DFT results

Ag₂Cr₃TaS₈ (space group P2/m, no. 10) was studied in BLYP (remark: not the ground state), where its largest spin moment on one atom equals 2.800 μB. Within DFT-HSE06, the (010) facet of AgSnCrSe₃ (space group Cmcm, no. 63) (14.4 Å film) is found to have a largest spin moment on one atom of 3.069 μB. A neutral Cl-site vacancy (2-fold site) in KAgCl₃ (space group C2/c, no. 15) (30-atom cell) was studied in DFT-r2SCAN, where its largest spin moment on one atom equals 0.223 μB. An atomically thin sheet of NbMo₂Se₆ was studied in BEEF-vdW, where its largest spin moment on one atom equals 0.346 μB.